Computed values

With r2SCAN, we obtain for ZrSnS2Se2 (Pm) (at 6 GPa) a density of states within about 0.2 eV of the Fermi energy of 0.085 states/eV per atom.

With OFR2, we obtain for TaHf2N (Cmmm) (cell parameters taken from Hf2ZrN) a density of states within about 0.2 eV of the Fermi energy of 0.470 states/eV per atom.

With LDA, we obtain for SnSi4C (Imm2) (pressurized to 8 GPa) a density of states within about 0.2 eV of the Fermi energy of 0.222 states/eV per atom.

With HSEsol, we obtain for SnAg3 (P6_3/mmc) a density of states within about 0.2 eV of the Fermi energy of 0.221 states/eV per atom.